In$_2$V$_2$O$_3$S$_3$ (C2) (biaxially strained by -0.8% in the (001) plane) was studied in CHGNet 0.3.0 (machine-learned potential), where its energy relative to the unstrained cell equals 0.578 meV/atom and its mean in-plane stress, positive in tension equals -0.671 GPa.

Within MACE-MPA-0 (machine-learned potential), Ba2MnVSb4 (I-4m2) (-1.5% biaxial strain in the (001) plane) (remark: not the ground state) is found to have an energy relative to the unstrained cell of 2.705 meV/atom and a mean in-plane stress, positive in tension of -0.959 GPa.

A freestanding sheet of BiSbS$_3$ (ε$_{biax}$ = +0.8% in plane) was studied in DFT (PBE) (remark: doubtful), where its electron affinity equals 5.3 eV.

Sr$_2$CoAl$_3$O$_8$ (P2$_1$) was studied in PBE+U, where its lattice constant a equals 5.234 Å, its lattice constant b equals 9.014 Å, its lattice constant c equals 8.610 Å and its β of the conventional cell equals 93.40 °.

Si5Ge3Sn2 (R3m) was studied in MACE-MPA-0 (machine-learned potential), where its formation energy equals 0.1 eV per atom.

Within HSE06@PBE, NaNO2 (Imm2) is found to have a calculated band gap of 4.4 eV. As measured, it has an optical gap of 3.14 eV (293 K).

Within DFT (PBE), NiPt3Si4 (Pm) (+2.4% biaxial strain in the (001) plane, other dimensions held) is found to have a mean distance to the nearest neighbour of 2.410 Å, a shortest distance from Ni to its first shell of neighbours of 2.388 Å and a longest distance from Ni to its first shell of neighbours of 2.919 Å.

CsCl-type NiBe was studied in revTPSS, where its elastic constant C44 equals 156.1 GPa, its Poisson's ratio (Hill average) equals 0.274, its longitudinal speed of sound in a polycrystal equals 7.191 km/s, its transverse speed of sound in a polycrystal equals 4.015 km/s and its elastic Debye temperature equals 649.5 K.

Within DFT (r2SCAN), TiMoSi2 (Pmm2) (-1.5% biaxial strain in the (001) plane) is found to have a lattice constant a of 3.070 Å, a lattice constant b of 3.943 Å, a lattice constant c of 4.745 Å, a density of 5.782 g/cm³, a mean distance to the nearest neighbour of 2.586 Å and a shortest distance from Mo to its first shell of neighbours of 2.582 Å.

Within WC, InGaAl4P6 (#21) (+1.5% [010] uniaxial strain, lateral dimensions fixed) (remark: doubtful) is found to have a mean electron effective mass of 0.35 electron masses.

Within MEAM (force field), MoPt (P-6m2) (-3% biaxial strain in the (0001) plane) is found to have an energy relative to the unstrained cell of 51.20 meV/atom and a mean in-plane stress, positive in tension of -17.49 GPa.

Within DFT (PBE), Al3BiLa2O9 (P-3m1, No. 164) is found to have a volume of 11 Å³ per atom.

A freestanding sheet of HfSTe (ε$_{biax}$ = +2.4% in plane) was studied in DFT (PBEsol) (remark: doubtful: the gap is so narrow that the bands may be crossed or inverted), where its calculated band gap equals 0.0 eV.

HfZrSe$_4$ (P$\bar{3}$m1) (biaxially strained by +2% in the (0001) plane) was studied in DFT-LDA (remark: doubtful: the gap is so narrow that the bands may be crossed or inverted), where its calculated smallest direct gap equals 0.728 eV.

CdHgTe$_2$ (P3m1) (biaxially strained by -1% in the (0001) plane) was studied in PET-OMat-S+D3(BJ) (machine-learned potential) (remark: without LO-TO splitting), where its highest zone-center phonon frequency equals 146 cm⁻¹.

Within DFT (PBEsol), tetragonal BaNi2As2 (I4/mmm) (+1.5% biaxial strain in the (001) plane) is found to have a density of states at the Fermi level of 0.726 states/eV per atom, an energy relative to the unstrained cell of 2.178 meV/atom and a mean in-plane stress, positive in tension of 1.367 GPa.